Calculated properties

With revPBE+D3(BJ), we obtain for InGa4P2Sb3 (space group R3m) (remark: doubtful) a N(E) within ~0.2 eV of E_F of 0.029 states/eV per atom.

Calculations on Sm3NiHg10 (space group Pmmm) with DFT (PBE) yield a formation energy from the elements of -0.2 eV atom⁻¹.